We ran PBEsol on HSE06 geometries on a niobium-on-hafnium substitution next to a silicon-on-hafnium substitution in monoclinic hafnium oxide (P2_1/c) (charge 0, spin 1/2, about C1 symmetry, nucleus: O with 3 Hf at 2.11 to 2.24 Å and 1 Nb at 2.21 Å, 2.21 Å from the atom with the most spin) and found that its isotropic part of the ¹⁷O hyperfine tensor is 1.02 MHz, its axial component of the ¹⁷O hyperfine tensor, (A∥ − A_iso)/2 is -3.94 MHz, its ¹⁷O quadrupole coupling constant is -1.21 MHz and its integrated spin magnetization in the atom's Voronoi volume is 0.035 electrons. When an aluminum-on-titanium substitution next to a magnesium-on-titanium substitution in rutile (titanium dioxide) (charge 0, spin 1/2, about C1 symmetry, nucleus: O with 1 O at 1.33 Å, 1 Al at 2.04 Å and 1 Ti at 2.23 Å, with the most spin) is calculated with PBEsol on HSE06 geometries (remark: a lower, rearranged state exists), the isotropic part of the ¹⁷O hyperfine tensor is -18.7 MHz, the axial component of the ¹⁷O hyperfine tensor, (A∥ − A_iso)/2 is -68.2 MHz, the ¹⁷O quadrupole coupling constant is -14.1 MHz and the integrated spin magnetization in the atom's Voronoi volume is 0.400 electrons. When a calcium-on-aluminum substitution next to the oxygen vacancy in alpha-alumina (charge +2, spin 1/2, about C1 symmetry, nucleus: O with 3 Al at 1.84 to 1.91 Å and 1 Ca at 2.33 Å, 2.67 Å from the atom with the most spin) is calculated with PBEsol on HSE06 geometries, the isotropic part of the ¹⁷O hyperfine tensor is -2.39 MHz, the axial component of the ¹⁷O hyperfine tensor, (A∥ − A_iso)/2 is -6.54 MHz, the ¹⁷O quadrupole coupling constant is 2.76 MHz and the integrated spin magnetization in the atom's Voronoi volume is 0.039 electrons. We ran HSE06 on a carbon-on-oxygen substitution next to a carbon-on-oxygen substitution in monoclinic gallium oxide (charge +1, spin 1/2, on the O site with 3 Ga at a mean 1.91 Å and the O site with 3 Ga at a mean 1.91 Å, about Ci symmetry, nucleus: O with 3 Ga at 1.83 to 1.92 Å, 2.9 Å from the atom with the most spin, mean of 2 alike) and found that its isotropic part of the ¹⁷O hyperfine tensor is -7.04 MHz, its axial component of the ¹⁷O hyperfine tensor, (A∥ − A_iso)/2 is -2.20 MHz, its ¹⁷O quadrupole coupling constant is 6.54 MHz, its η_Q is 0.10, its integrated spin magnetization in the atom's Voronoi volume is 0.011 electrons and its net s-electron spin within the atom's projector augmented-wave sphere is 0.001 electrons. When an aluminum-on-yttrium substitution next to an aluminum-on-yttrium substitution in cubic yttrium oxide (charge +1, spin 1/2, on the Y site with 6 O at a mean 2.28 Å and the Y site with 6 O at a mean 2.28 Å, about C1 symmetry, nucleus: O with 1 Al at 1.82 Å and 2 Y at 2.33 to 2.35 Å, 2.84 Å from the atom with the most spin) is calculated with DD-PBE0 on HSE06 geometries (remark: a lower, rearranged state exists), the isotropic part of the ¹⁷O hyperfine tensor is -11.2 MHz, the axial component of the ¹⁷O hyperfine tensor, (A∥ − A_iso)/2 is -11.4 MHz, the ¹⁷O quadrupole coupling constant is -2.39 MHz and the integrated spin magnetization in the atom's Voronoi volume is 0.065 electrons. When a copper-on-hafnium substitution in hafnon (hafnium silicate) (charge +1, spin 2, about C1 symmetry, nucleus: O with 1 Si at 1.71 Å and 1 Hf at 2.39 Å, 2.45 Å from the atom with the most spin) is calculated with DD-PBE0 on HSE06 geometries (remark: a lower, rearranged state exists), the isotropic part of the ¹⁷O hyperfine tensor is -13.9 MHz, the axial component of the ¹⁷O hyperfine tensor, (A∥ − A_iso)/2 is -32.5 MHz, the ¹⁷O quadrupole coupling constant is -14.3 MHz and the integrated spin magnetization in the atom's Voronoi volume is 0.883 electrons. We ran HSE06 on Sn on Si's site next to interstitial Na in alpha-quartz SiO2 (P3221) (charge 0, spin 1/2, about C1 symmetry, nucleus: O with 1 Si at 1.60 Å, 1 Sn at 2.05 Å and 1 Na at 2.42 Å, 2.05 Å from the atom with the most spin) and found that its isotropic part of the ¹⁷O hyperfine tensor is -96.6 MHz, its axial component of the ¹⁷O hyperfine tensor, (A∥ − A_iso)/2 is -27.5 MHz, its ¹⁷O quadrupole coupling constant is 4.06 MHz, its η_Q is 0.59, its integrated spin magnetization in the atom's Voronoi volume is 0.166 electrons and its net s-electron spin within the atom's projector augmented-wave sphere is 0.012 electrons. When an aluminum-on-zirconium substitution next to interstitial hydrogen in monoclinic zirconia (P2_1/c) (charge +1, spin 1/2, about C1 symmetry, nucleus: O with 3 Zr at 2.14 to 2.23 Å, with the most spin) is calculated with r2SCAN on HSE06 geometries (remark: a lower, rearranged state exists; in a test radical the isotropic part was over 25% off the all-electron value), the isotropic part of the ¹⁷O hyperfine tensor is -89.1 MHz and the axial component of the ¹⁷O hyperfine tensor, (A∥ − A_iso)/2 is -106 MHz. When a germanium-on-lanthanum substitution next to a native oxygen interstitial in hexagonal lanthanum oxide (P-3m1) (charge 0, spin 1/2, about C1 symmetry, nucleus: O with 4 La at 2.31 to 2.62 Å, part of the defect, 5.65 Å from the atom with the most spin) is calculated with HSE06 (remark: this charge is never the stable one), the isotropic part of the ¹⁷O hyperfine tensor is 0.02 MHz, the axial component of the ¹⁷O hyperfine tensor, (A∥ − A_iso)/2 is -0.06 MHz, the ¹⁷O quadrupole coupling constant is -1.48 MHz, the η_Q is 0.08 and the integrated spin magnetization in the atom's Voronoi volume is 0.000 electrons. When Sc on Hf's site next to Si on Hf's site in HfZrO4 (Pc) (polar orthorhombic phase, Hf and Zr in alternate (001) planes, charge 0, spin 1/2, about C1 symmetry, nucleus: O with 1 Si at 1.76 Å, 1 Zr at 2.50 Å and 1 Sc at 2.80 Å, with the most spin) is calculated with r2SCAN on HSE06 geometries (remark: a lower, rearranged state exists; in a test radical the isotropic part was over 25% off the all-electron value), the isotropic part of the ¹⁷O hyperfine tensor is -90.5 MHz and the axial component of the ¹⁷O hyperfine tensor, (A∥ − A_iso)/2 is -108 MHz. When a vanadium-on-magnesium substitution in rock salt magnesium oxide (charge +2, spin 1/2, about D4h symmetry, nucleus: O with 1 V at 1.90 Å and 5 Mg at 2.16 to 2.37 Å, 1.9 Å from the atom with the most spin, mean of 2 alike) is calculated with r2SCAN on HSE06 geometries (remark: in a test radical the isotropic part was over 25% off the all-electron value), the isotropic part of the ¹⁷O hyperfine tensor is 3.81 MHz and the axial component of the ¹⁷O hyperfine tensor, (A∥ − A_iso)/2 is -0.23 MHz. When a molybdenum-on-germanium substitution in rutile germanium dioxide (P4_2/mnm) (charge +1, spin 1/2, about D2h symmetry, nucleus: O with 2 Ge at 1.91 to 1.92 Å and 1 Mo at 1.92 Å, 1.92 Å from the atom with the most spin, mean of 2 alike) is calculated with PBEsol on HSE06 geometries, the isotropic part of the ¹⁷O hyperfine tensor is 2.06 MHz, the axial component of the ¹⁷O hyperfine tensor, (A∥ − A_iso)/2 is 1.23 MHz, the ¹⁷O quadrupole coupling constant is 4.39 MHz and the integrated spin magnetization in the atom's Voronoi volume is -0.004 electrons.